First-principles data

Within LDA, a Ga_Al center in trigonal Ti4Al2CN [P-3m1, No. 164] (1 in 8) (remark: doubtful: it includes the strain energy of another functional's geometry) is found to have a substitution energy of -0.22 eV.